Hf5CoSn3 [P63/mcm]
functional: DFT-PBE
unit cell dimension a: 8.613 Å
length of lattice vector c: 5.757 Å

ordered W0.5Mo0.5N [P-3m1], at 16 GPa
functional: PET-OMAD-S (machine-learned potential)
cell volume per atom: 9 Å³/atom

Sn2SiGeO8 [Imm2]
functional: HSE06@PBE
calculated E_gap: 3.6 eV

LiGaNCl [R3m], on the lattice of LiInNCl
functional: PBE+D3(BJ)
lowest Γ-point phonon frequency excluding acoustic modes (imaginary reported as negative): 35.44 cm-1